First-principles data

CsHO (Cmc21), +3% biaxial strain in the (001) plane / r2SCAN+D3(BJ) / static dielectric constant ε$_0$ 11.8
CsCl-type MnZn, using the MnAl cell parameters / optB88-vdW+SOC / net magnetization 1.45 μB/atom
Ti$_2$Ge$_5$C$_7$ (#160), (0001) biaxial strain, ε = +1.2% / DFT-r2SCAN / lowest optical-branch frequency at the BZ center (negative for an imaginary mode) 59.37 cm⁻¹ / mean high-frequency relative permittivity 10.06 / polarization-averaged long-wavelength refractive index 3.172
Zr$_3$Se$_5$Te (#156) / DFT (LDA) / DOS within ~0.2 eV of E$_F$ 0.175 states/eV per atom
Na$_2$V$_2$Br$_5$Cl (#38) / DFT-r2SCAN (remark: not the ground state; doubtful: two programs disagree under PBEsol) / largest on-site spin moment 2.616 μ_B
Sc$_4$Zn$_3$CdSn$_4$ (#44) / DFT-PBEsol / V/N 19.9 A^3/atom
Hf3ZrS8 (Pm) / DFT (LDA) / calculated energy gap 0.78 eV
Sc3As2S (Immm), -1% biaxial strain in the (100) plane / DFT (LDA) / calculated energy gap 0.00 eV